Calculated properties

Task: estimate the WC result for a (111)-oriented Ag₃ZnIn₈ surface (Pm3̄m) (11.3 Å thick film) (remark: doubtful).
Answer: average DOS within approximately ±0.2 eV of the Fermi level 0.431 states/eV per atom

Q: What does vdW-DF3-opt2 give for a (101)-oriented Hf₄FePt surface (P4/mcc) (8.3 Å thick film)?
A: The average DOS within approximately ±0.2 eV of the Fermi level is 1.096 states/eV per atom.